Compound & Space group & System & experimental value & Method & Remark & Static dielectric constant ε$_{0}$ \\
\hline
GeSi5N8 & Pm & -1.2% biaxial strain in the (100) plane & - & GGA-PBEsol & - & 8.5 \\
NbSe2Br2 & C2/m & +2.4% biaxial strain in the (001) plane & - & PBE+D3(BJ) & doubtful & 8.5 \\
GaAlP2 & R3m & - & - & GGA-PBEsol & - & 11.6 \\
2H-SiC & P6$_{3}$mc & uniaxial strain ε = +2.4% along [1$\bar{1}$00] & unstrained SiC (α, P63mc): static permittivity = 9.7 (static (0 Hz)) & GGA-PBEsol & - & 10.8 \\
InYN$_{2}$ & R$\bar{3}$m & - & - & GGA-PBE & - & 40.7 \\
HfZrCl4F4 & P2 & - & - & PBE+D3(BJ) & - & 5.3 \\
beta-Si3N4 & P63/m & - & static permittivity = 7.9 (β, ceramic, 298 K) & GGA-PBE & - & 8.2 \\
CdSbS$_{2}$Br & C2/m & uniaxial strain ε = -3% along [100] & - & r²SCAN & - & 37.2 \\